Simulation summary

HSE06 gives Al2SiO5 (Cmcm) a magnetic moment of 0.00 μB per atom. r²SCAN+rVV10 predicts that MgCN2 (Pnnm) has a magnetic moment of 0.00 μB per atom. r²SCAN gives Li2FeCuAs2 (R3m) a magnetic moment of 0.00 μB per atom. r²SCAN predicts that ZrWN2 (C2/m) has a magnetic moment of 0.00 μB per atom. r²SCAN gives Ni2C (P-3m1) (remark: the magnetic order is undecided) a magnetic moment of 0.49 μB per atom. HSE06+D3 gives Al2O2(CO3) (P-1) a magnetic moment of 0.00 μB per atom. r²SCAN gives CoVWN4 (P4_122) a magnetic moment of 0.29 μB per atom. r²SCAN+rVV10 predicts that CuMgCrTe3 (P3m1) (remark: the magnetic order is undecided) has a magnetic moment of 0.51 μB per atom. r²SCAN predicts that Mn2B (Cmcm) has a magnetic moment of 0.00 μB per atom. r²SCAN predicts that W7Ge3 (P-3m1) has a magnetic moment of 0.00 μB per atom. r²SCAN predicts that LiMn2Ga (Fm-3m) has a magnetic moment of 0.00 μB per atom. r²SCAN gives LaYGa2O6 (I41) a magnetic moment of 0.00 μB per atom. r²SCAN predicts that SrRu2S5 (Cmc2_1) has a magnetic moment of 0.00 μB per atom. r²SCAN predicts that Y2Cr3Sn5 (Ibam) has a magnetic moment of 0.00 μB per atom. r²SCAN gives Ba3SrO3 (R3m) a magnetic moment of 0.00 μB per atom. r²SCAN+rVV10 predicts that ordered CdTe0.5Se0.5 (I-42d) has a magnetic moment of 0.00 μB per atom. r²SCAN+rVV10 predicts that PO2 (P2_1/m) has a magnetic moment of 0.00 μB per atom. r²SCAN+rVV10 predicts that MgTaSbO6 (Pna2_1) has a magnetic moment of 0.00 μB per atom. r²SCAN+U predicts that YNiCoO4 (P-1) has a magnetic moment of 0.00 μB per atom. r²SCAN predicts that Re3Tc5OsGe (Pm) has a magnetic moment of 0.00 μB per atom. r²SCAN+rVV10 predicts that MgGa2SiAs4 (I-42m) has a magnetic moment of 0.00 μB per atom. r²SCAN gives ZrWB4 (Cmmm) a magnetic moment of 0.00 μB per atom. r²SCAN+rVV10 gives YMo4N5 (P4/mmm) a magnetic moment of 0.00 μB per atom. r²SCAN+rVV10 gives NiSe4 (I4/mmm) a magnetic moment of 0.00 μB per atom. r²SCAN+U gives AlTi2O4 (Fd-3m) a magnetic moment of 0.00 μB per atom. r²SCAN+rVV10 predicts that Cu2CSe3 (C2) has a magnetic moment of 0.00 μB per atom. r²SCAN gives FeCo5Ga6 (Immm) a magnetic moment of 0.00 μB per atom. r²SCAN predicts that BaCdPF (P4/nmm) has a magnetic moment of 0.00 μB per atom. r²SCAN+rVV10 predicts that TmWO3(PO4) (P-1) (remark: 4f moments left out) has a magnetic moment of 0.00 μB per atom. r²SCAN+rVV10 predicts that Ag2CuAsS4 (I-42m) has a magnetic moment of 0.00 μB per atom. r²SCAN gives Sr2Co2ScN3 (Cmcm) (remark: the magnetic order is undecided) a magnetic moment of 0.00 μB per atom. r²SCAN gives CoNi2Ge2 (Pnma) a magnetic moment of 0.00 μB per atom.